compound, symmetry, functional, B0 [GPa]
Mg-Hf-Ir-Al compound MgHfIrAl, F-43m, HSE, 161
Cs₂Ag₂HfSe₂S₂, C2, MACE-MPA-0 (machine-learned potential), 22
Sr2PtCuAs2, P-6m2, PET-MAD-S 1.6 (machine-learned potential), 64
BeSnPAs, I2₁2₁2₁, GGA-PBEsol, 72
potassium strontium osmium oxide (K₂SrOsO₆), Fm-3m, r²SCAN, 82
Ta-W-Ga compound TaW₂Ga, P4/mmm, GGA-PBEsol, 242
ordered Mg₀.₂₅Cd₀.₇₅S₀.₅Te₀.₅, Amm2, GGA-PBEsol, 48
sodium lithium zirconium oxide (Na₂Li₂ZrO₄), C2/m, GGA-PBEsol, 71
Ta-Co-Rh compound Ta₄Co₇Rh, P-1, r²SCAN, 257
palladium selenide (Pd₃Se₂), R32, MACE-MPA-0 (machine-learned potential), 65
cobalt aluminum germanide (Co₄Al₃Ge), Pmmm, PET-OMat-S (machine-learned potential), 170
ordered Mg₀.₂₅Hg₀.₇₅Se, I-42m, PET-MAD-S 1.6+D3(BJ) (machine-learned potential), 49
calcium platinum lead oxide (CaPtPb₂O₆), Cmmm, HSE, 148
ordered Zr₁.₅Ti₀.₅N, Amm2, GGA-PBEsol, 193
Mg-Ag-Sn compound Mg₆AgSn, P4/mmm, GGA-PBEsol, 48
Y₂Se₂Te, P-3m1, GGA-PBEsol, 58